CH3N3O2Se (P-1) (on the lattice of CH3N3O2S) was studied in r2SCAN+D3(BJ)-ATM (remark: doubtful), where its harmonic mean of the directional hole effective masses equals 3.595 m0.
Within r2SCAN meta-GGA, lanthanum scandium oxide (LaScO₃) (P2/c) (remark: doubtful) is found to have a harmonic mean of the directional hole effective masses of 2.292 m0.
Sc₃AsS₃ (Cm) was studied in DFT (PBEsol) (remark: doubtful), where its harmonic mean of the directional hole effective masses equals 1.711 m0.
digallium tetrabromide (GaBr₂) (C2/m) (at 1.5 GPa) was studied in r2SCAN+rVV10, where its harmonic mean of the directional hole effective masses equals 0.865 m0 and its median of the energy distribution of optical transitions equals 7.006 eV.